Simulation summary

An O atom (neighbours Ga at 1.97 Å (which has 5 O), In at 2.24 Å (4 O), In at 2.24 Å (6 O), In at 2.28 Å (5 O); 2.61 Å from the defect) at an O vacancy (charge 0; the missing O was bonded to 3 In and 1 Ga; nearest metals In at 1.7 Å, In at 2.0 Å, Ga at 2.4 Å, In at 2.7 Å and In at 3.6 Å) in amorphous oxide of In and Ga in the atomic ratio 3:1 was studied in r2SCAN ΔSCF (remark: not checked against measurements; a learned potential made the glass), where its core-level O 1s binding-energy shift (relative to its element's mean in the defect-free film) equals 0.26 eV.

Within r2SCAN ΔSCF, Al on Ga's site next to Hf on Ga's site in beta-Ga2O3 (space group C2/m) (charge +1, on the Ga site with 6 O at 1.94 to 2.07 Å, atom: O with 1 Ga at 1.86 Å, 1 Al at 1.92 Å and 1 Hf at 2.02 Å, 1.9 Å from the defect) (remark: such values missed their lab check) is found to have a core-level O 1s binding-energy shift (relative to the same site in the perfect crystal) of 0.70 eV, a core-level O 1s binding-energy shift (relative to the mean over O's sites in the perfect crystal) of 0.48 eV, an initial-state part of the O 1s shift (relative to the same site in the perfect crystal) of 0.55 eV and a final-state (screening) part of the O 1s shift (relative to the same site in the perfect crystal) of 0.15 eV.

Within PBEsol ΔSCF on r2SCAN+rVV10 geometries, an O atom (in C13H17O4Zr; bonded to C and Zr; accepting 2 H bonds from O) of the adsorbed product of the step O-Zr(MeCp)2(OMe)* + O3 → O-Zr(MeCp)(OMe)(MeCpO3)* (earlier: Zr(MeCp)2Me(OMe) binds at O-H and loses Me as CH4) on α-cristobalite SiO$_{2}$(101) with 4.9 Q³ silanols/nm² (coverage 0.61 per nm²) (remark: not checked against measurements; the product may have lower forms) is found to have a core-level O 1s binding-energy shift (relative to O bonded to C and Zr in gaseous Zr(MeCp)2Me(OMe)) of 1.35 eV.

Within PBEsol ΔSCF on r2SCAN geometries, the Sr-vacancy pair (SrLa–VO) in hexagonal La$_{2}$O$_{3}$ (charge +1, on the O site with 4 La at 2.37 to 2.45 Å, atom: O with 6 La at 2.51 to 2.83 Å, 5.0 Å from the defect) (remark: such values missed their lab check) is found to have a core-level O 1s binding-energy shift (relative to the same site in the perfect crystal) of 0.24 eV and a core-level O 1s binding-energy shift (relative to the mean over O's sites in the perfect crystal) of -0.01 eV.

An O atom (bonded to 2 Si at 1.66 Å with an angle of 175°; 1.5 Å from the defect's centre; 2.6 Å into the amorphous Si4O5N2 from the interface) at an O vacancy with added F (charge -1; 2.1 Å into the amorphous Si4O5N2 from the interface) in a stack of Si$_{4}$O$_{5}$N$_{2}$/Si(001) was studied in r2SCAN ΔSCF on HSE06 geometries (remark: atoms' shifts narrowly missed their lab check; one small model of the interface), where its core-level O 1s binding-energy shift (relative to the same atom without the defect) equals -0.43 eV.

An O atom (bonded to 1 Mo at 2.01 Å and 2 Hf at 2.03 to 2.05 Å; 2.9 Å from the defect's centre; 1.9 Å into the monoclinic HfO2(010) from the electrode's outer plane) at N on O's site (1.7 Å into the monoclinic HfO2(010) from the electrode's outer plane) in a stack of (010)-oriented monoclinic HfO$_{2}$ between (110)-oriented molybdenum electrodes with an additional 5.6 oxygen atoms per square nanometre was studied in LAK ΔSCF on r2SCAN geometries (remark: atoms' shifts narrowly missed their lab check; one small model of the interface; the shift's zero is unsure by a few tenths of an eV), where its core-level O 1s binding-energy shift (relative to the mean line 3 to 5.5 Å from the metal in the monoclinic HfO2(010) without the defect) equals -1.18 eV.

An O atom (neighbours Ga at 1.91 Å (which has 3 O), Ga at 2.06 Å (6 O), In at 2.16 Å (4 O), In at 2.29 Å (6 O); 3.27 Å from the defect) at an O vacancy holding one H (charge -1; as H on metal; the missing O was bonded to 1 In, 2 Ga and 1 Zn; nearest metals Ga at 1.8 Å, In at 1.9 Å, Ga at 2.3 Å, Zn at 2.3 Å and Ga at 3.5 Å) in amorphous In-Ga-Zn oxide (In:Ga:Zn = 3:2:1) was studied in LAK ΔSCF on r2SCAN geometries (remark: not checked against measurements; a learned potential made the glass; metals trap two of the electrons, and in HSE06 such forms are almost never as stable as charge +1; without the cell's charged background, about 0.2 eV higher per unit of positive charge), where its core-level O 1s binding-energy shift (relative to its element's mean in the defect-free film) equals 0.08 eV.

An O atom (bonded to 1 Ga at 1.94 Å, 2 In at 2.20 to 2.24 Å and 1 Hf at 2.37 Å; 4.3 Å from the defect's centre; 1.1 Å into the amorphous In3GaZn2O8 from the interface) at an O vacancy (charge +2; 0.5 Å into the amorphous In3GaZn2O8 from the interface) in a stack of amorphous HfO$_{2}$ on an amorphous In$_{3}$GaZn$_{2}$O$_{8}$ substrate was studied in HSE06 ΔSCF (remark: atoms' shifts narrowly missed their lab check; one small model of the interface; includes a wider rearrangement of the stack), where its core-level O 1s binding-energy shift (relative to the mean line inside the amorphous In3GaZn2O8 without the defect) equals 0.73 eV.